Simulation summary

Within DFT (LDA), GaAl2N3 in Immm is found to have a cell volume per atom of 8.6 Å^3/atom.
In4BP5 in No. 160 was studied in DFT (r2SCAN), where its cell volume per atom equals 23.0 Å^3/atom.
Within DFT (PBEsol), Ga4AlN4As in No. 119 is found to have a cell volume per atom of 13.0 Å^3/atom.
Zr3PdAu5Al3 in Imm2 was studied in EAM (force field), where its cell volume per atom equals 19.1 Å^3/atom.
HgPb2Br4 in No. 12 was studied in PET-OMAD-S (machine-learned potential), where its cell volume per atom equals 37.5 Å^3/atom.
Within r2SCAN-L, Pb2SSe in I41/amd (at 1 GPa) is found to have a cell volume per atom of 27.7 Å^3/atom.
Co2HfSi2 in No. 69 was studied in HISS, where its cell volume per atom equals 12.8 Å^3/atom.
HfPdNi2Ge2 in No. 99 (+1% equibiaxial strain in (001)) was studied in DFT (PBEsol), where its cell volume per atom equals 14.5 Å^3/atom.